We ran linear response in PBEsol on Y3Te4 (Pm-3m) and found that its electron-phonon coupling λ is 0.25.
When Y3GaN (Pm-3m) is calculated with linear response in PBEsol, the electron-phonon coupling λ is 0.23.
When tetragonal CuSiP₂ (No. 122) is calculated with linear response in r2SCAN, the electron-phonon coupling λ is 0.65.
When TiOF (P4/mmm) is calculated with linear response in PBEsol, the electron-phonon coupling λ is 0.49.
We ran linear response in PBEsol on hexagonal YRh₆Si₃P (No. 187) and found that its electron-phonon coupling λ is 0.21.
When hexagonal Laves phase ReBe₂ is calculated with linear response in PBEsol, the electron-phonon coupling λ is 0.44.
We ran linear response in PBEsol on cubic Ti₆AuSb (No. 200) and found that its electron-phonon coupling λ is 0.38.
We ran linear response in r2SCAN on orthorhombic Li₄MgAl (No. 71) and found that its electron-phonon coupling λ is 0.39.
We ran linear response in PBEsol on PtZnGe (F-43m) and found that its electron-phonon coupling λ is 1.19.
We ran linear response in PBEsol on tetragonal Ti₂NbIn (No. 123) and found that its electron-phonon coupling λ is 0.60.
When CsCl-type ScZn is calculated with linear response in PBEsol, the electron-phonon coupling λ is 0.33.
We ran linear response in PBEsol on trigonal NaCu₂S₂ (No. 164) and found that its electron-phonon coupling λ is 0.27.
We ran linear response in PBEsol on MgCdGa (F-43m) and found that its electron-phonon coupling λ is 0.34.
We ran linear response in r2SCAN on tetragonal YNb₄TcRu₄ (No. 83) and found that its electron-phonon coupling λ is 0.75.
When rhombohedral La₂CH (No. 166) is calculated with linear response in r2SCAN, the electron-phonon coupling λ is 0.47.
We ran linear response in PBEsol on orthorhombic Ca₂Co₂AlC (No. 71) and found that its electron-phonon coupling λ is 0.78.
When tetragonal MgTlBiH (No. 129) is calculated with linear response in PBEsol, the electron-phonon coupling λ is 0.86.
We ran linear response in r2SCAN on CaTi4N5 (R-3m) and found that its electron-phonon coupling λ is 0.76.
We ran linear response in PBEsol on trigonal Li₂IrGa₃ (No. 164) and found that its electron-phonon coupling λ is 0.90.
When cubic LiMgAgHg (No. 216) is calculated with linear response in PBEsol, the electron-phonon coupling λ is 0.44.
When tetragonal Li₂HgPb (No. 123) is calculated with linear response in PBEsol, the electron-phonon coupling λ is 0.69.
We ran linear response in PBEsol on cubic PdAl₂ (No. 225) and found that its electron-phonon coupling λ is 0.39.
When LiGaAl (Cmmm) is calculated with linear response in PBEsol, the electron-phonon coupling λ is 0.51.
When orthorhombic SrAu₂ (No. 74) is calculated with linear response in PBEsol, the electron-phonon coupling λ is 0.24.